Simulation summary

Calculations on cation-codoped polar orthorhombic Hf0.5Zr0.5O2 containing Ga (9.38% of cation sites) and V (9.38% of cation sites) (fully relaxed Hf13Zr13Ga3V3O64 supercell, one special quasi-random structure) with HSE06 on r²SCAN+rVV10 geometries (remark: not checked against measurements) yield a calculated band gap (counting any defect levels) of 3.27 eV. Calculations on polar orthorhombic (Pca21) Hf0.5Zr0.5O2 with Si on 3.12% of the cation sites and Ce on 3.12% of the cation sites (stress-free, one quasi-random Hf15Zr15SiCeO64 cell) with HSE (remark: not checked against measurements) yield a calculated band gap (counting any defect levels) of 4.08 eV. Calculations on polar orthorhombic (Pca21) ZrO2 with La on 12.5% of the cation sites and W on 6.25% of the cation sites (stress-free, one quasi-random Zr26La4W2O64 cell, lowest unconstrained path found for polarization reversal in 32 formula units) with HSE06 on r²SCAN+rVV10 geometries yield a calculated band gap (at the transition state) of 3.95 eV. With HSE, we obtain for tetragonal (P42/nmc) HfO2 with Eu on 18.8% of the cation sites and compensating vacancies on 4.69% of the O sites (stress-free, one quasi-random Hf26Eu6O61 cell) (remark: not checked against measurements; the tetragonal cell is distorted, and is tetragonal only on average; nearer to cubic than to tetragonal; 4f levels left out) a calculated band gap (counting any defect levels) of 5.75 eV. With HSE06 on r²SCAN+rVV10 geometries, we obtain for perovskite-type SrZrO3 co-doped on the Sr sublattice with 1 Bi and 1 Na per 8 formula units (most favorable arrangement found, P1 symmetry, no external stress) (remark: not checked against measurements; functionals give different space groups) a calculated band gap of 4.98 eV. With r²SCAN, we obtain for rock salt Al0.67Sc0.33N with Zn on 8.33% of the cation sites and O on 8.33% of the anion sites (stress-free, one quasi-random Al28Sc16Zn4N44O4 cell) (remark: the same calculation in HSE06 missed its lab check) a calculated band gap (counting any defect levels) of 1.83 eV. Calculations on cation-codoped polar orthorhombic HfO2 containing Sr (6.25% of cation sites) and Nb (12.5% of cation sites) (σ = 0, one Hf26Nb4Sr2O64 SQS supercell, coherent polarization reversal with polar/spacer layer exchange) with HSE06 on r²SCAN+rVV10 geometries yield a calculated band gap (at the transition state) of 4.69 eV. Calculations on polar orthorhombic (Pca21) ZrO2 (on a (011) polar-phase template at +3% epitaxial strain, each phase in its own minimum-energy orientation) with HSE06 on r²SCAN+rVV10 geometries (remark: not checked against measurements) yield a calculated band gap of 5.49 eV. Calculations on monolayer HfSe2 on a polar monolayer of CuBiP2Se6 (√3×√3 on 1×1 cells, rotated by 30°, the polar layer strained to fit, the polar layer's dipole away from HfSe2, which lies on its side without the Cu) with HSE06 on r²SCAN+rVV10 geometries (remark: not checked against measurements) yield a calculated band gap of 1.30 eV. With HSE06 on r²SCAN+rVV10 geometries, we obtain for polar orthorhombic (Pca21) Hf0.5Zr0.5O2 with Ba on 3.12% of the cation sites and compensating vacancies on 1.56% of the O sites ((001) epitaxial film, 0% biaxial strain, alloy modeled by one Zr16Hf15BaO63 SQS, polarization reversal of 32 formula units along the lowest path found without constraints) a calculated band gap (at the transition state) of 5.53 eV. With DFT-LDA, we obtain for a parallel bilayer of GaSe-type AlSe on GaSe in AbbA CaaC stacking (atomic planes listed from the bottom, A/B/C for anions, layers strained to share one in-plane unit cell) (remark: not checked against measurements) a calculated band gap of 1.45 eV. With rev-vdW-DF2, we obtain for 6-layer WSe2 with AbA BcB AbA BcB CaC BcB stacking (site order: bottom to top, uppercase = anion) (remark: not checked against measurements) a calculated band gap of 1.02 eV. Calculations on Ba-alloyed RP Sr5Ti4O13 (1 Sr → Ba per 2 f.u.) (stress-free, space group Amm2) with DD-PBE0 on r²SCAN+rVV10 geometries (remark: not checked against measurements; its symmetry isn't settled) yield a calculated band gap of 3.29 eV. With DFT-LDA, we obtain for layered hexagonal (held flat) AlN with In on 12.5% of the cation sites and Y on 12.5% of the cation sites (stress-free, one quasi-random Al36In6Y6N48 cell) (remark: the same calculation in HSE06 missed its lab check) a calculated band gap (counting any defect levels) of 2.12 eV. With HSE06 on r²SCAN+rVV10 geometries, we obtain for layered hexagonal ZnO doped with 8.33 cat% Be, held flat (epitaxially strained to the (0001) plane of the wurtzite phase at -1% biaxial strain, single Zn44Be4O48 SQS) (remark: this method missed its lab check) a calculated band gap (counting any defect levels) of 2.99 eV. Calculations on layered hexagonal phase of GaN containing magnesium at 8.33% and silicon at 8.33% of the cation sites, constrained to stay flat (epitaxially strained to the (0001) plane of the wurtzite phase at +2% biaxial strain, single Ga40Mg4Si4N48 SQS) with HSE06 on r²SCAN+rVV10 geometries (remark: this method missed its lab check) yield a calculated band gap (counting any defect levels) of 2.90 eV. With HSE06 on r²SCAN+rVV10 geometries, we obtain for Si-substituted wurtzite Zn0.67Mg0.33O (cation-site fraction 4.17%) with compensating cation vacancies (cation-site fraction 4.17%) (fully relaxed, one Zn28Mg16Si2O48 SQS, lowest unconstrained polarization switching pathway found for 48 f.u.) a calculated band gap (at the transition state) of 3.09 eV. Calculations on antipolar o-HfO2 (Pbca) with 1.56% anion-site C doping compensated by V_O on 1.56% of O sites (unstrained Hf32CO62 supercell) with HSE06 on r²SCAN+rVV10 geometries (remark: not checked against measurements) yield a calculated band gap (counting any defect levels) of 3.39 eV. With HSE06 on r²SCAN+rVV10 geometries, we obtain for polar orthorhombic (Pca21) ZrO2 with Gd on 12.5% of the cation sites and compensating vacancies on 3.12% of the O sites (clamped to the polar phase's (001) plane at +2% biaxial strain, in its own lowest orientation, one quasi-random Zr28Gd4O62 cell) (remark: not checked against measurements; 4f levels left out) a calculated band gap (counting any defect levels) of 5.03 eV. Calculations on polar orthorhombic (Pca21) HfO2 with Tm on 12.5% of the cation sites and compensating vacancies on 3.12% of the O sites (stress-free, one quasi-random Hf28Tm4O62 cell, uniform polarization reversal through the tetragonal structure) with HSE06 on r²SCAN+rVV10 geometries (remark: 4f levels left out) yield a calculated band gap (at the transition state) of 5.65 eV. With HSE06 on r²SCAN+rVV10 geometries, we obtain for the ZrS2 monolayer supported on a polar α-In2Se3-like In2Te3 monolayer (√3×√3 polar layer rotated 30° and strained to the 2×2 ZrS2 lattice, octahedrally coordinated side toward the overlayer, polarization away from it) (remark: not checked against measurements) a calculated band gap of 0.80 eV. Calculations on Y/Mo co-substituted rutile TiO2 (2 Y and 1 Mo per 16 f.u., each replacing one Ti) (most favorable arrangement found, P1 symmetry, no external stress) with DFT-LDA (remark: not checked against measurements; the rutile cell is partly reconstructed; the rutile cell can't hold a distortion that may lower it) yield a calculated band gap of 1.72 eV. With r²SCAN+rVV10, we obtain for ZrO2 with the monoclinic P21/c structure and dual cation substitution by Mg (6.25%) and Ta (12.5%) (fully relaxed Zr26Ta4Mg2O64 supercell, one special quasi-random structure) (remark: not checked against measurements) a calculated band gap (counting any defect levels) of 3.95 eV. With r²SCAN, we obtain for non-polar orthorhombic (Pbcn) ZrO2 with S on 6.25% of the anion sites (unstrained Zr32O60S4 supercell) (remark: not checked against measurements) a calculated band gap (counting any defect levels) of 3.34 eV. Calculations on zinc blende Zn0.67Mg0.33O doped with Al on 12.5% of cation sites, charge-compensated by cation vacancies on 6.25% of cation sites (fully relaxed Zn23Mg16Al6O48 supercell, one special quasi-random structure) with HSE06 on r²SCAN+rVV10 geometries (remark: this method missed its lab check) yield a calculated band gap (counting any defect levels) of 3.05 eV. Calculations on cation-codoped polar orthorhombic HfO2 containing Ba (6.25% of cation sites) and Nb (12.5% of cation sites) (fully relaxed Hf26Nb4Ba2O64 supercell, one special quasi-random structure) with GGA-PBEsol (remark: not checked against measurements) yield a calculated band gap (counting any defect levels) of 2.42 eV. Calculations on lanthanum-doped tetragonal HfO2 (space group P42/nmc) with La on 6.25% of its cation sites and compensating vacancies on 1.56% of its O sites (lattice-matched to the polar phase's (111) plane under +3% biaxial strain, own minimum-energy orientation, cation disorder from a single Hf30La2O63 SQS) with DFT-LDA (remark: not checked against measurements; the tetragonal cell is distorted, and is tetragonal only on average) yield a calculated band gap (counting any defect levels) of 4.06 eV. With r²SCAN, we obtain for antipolar orthorhombic (Pbca) Hf0.5Zr0.5O2 with Ce on 12.5% of the cation sites (clamped to the polar phase's (111) plane at 0% biaxial strain, in its own lowest orientation, one quasi-random Hf14Zr14Ce4O64 cell) (remark: not checked against measurements) a calculated band gap (counting any defect levels) of 2.34 eV. Calculations on (Ca, Sn)-codoped w-GaN with Ca on 25% and Sn on 25% of cation sites (fully relaxed Ga24Ca12Sn12N48 supercell, one special quasi-random structure) with HSE06 on r²SCAN+rVV10 geometries (remark: this method missed its lab check) yield a calculated band gap (counting any defect levels) of 1.10 eV. Calculations on ZrO2 in the tetragonal P42/nmc structure with Se substituted on 3.12% of the anion sites (unstrained Zr32O62Se2 supercell) with r²SCAN+rVV10 (remark: not checked against measurements; the tetragonal cell is distorted, and is tetragonal only on average) yield a calculated band gap (counting any defect levels) of 2.63 eV. With HSE06 on r²SCAN+rVV10 geometries, we obtain for layered hexagonal phase of AlN containing indium at 8.33% and gadolinium at 8.33% of the cation sites, constrained to stay flat (fully relaxed Al40In4Gd4N48 supercell, one special quasi-random structure) (remark: this method missed its lab check; 4f levels left out) a calculated band gap (counting any defect levels) of 3.49 eV. With HSE06 on r²SCAN+rVV10 geometries, we obtain for an AP-stacked CdI2-type ZnBr2-on-SnS2 bilayer in the AbC BaC registry (atomic planes listed from the bottom, A/B/C for anions, layers strained to share one in-plane unit cell) (remark: not checked against measurements) a calculated band gap of 2.47 eV.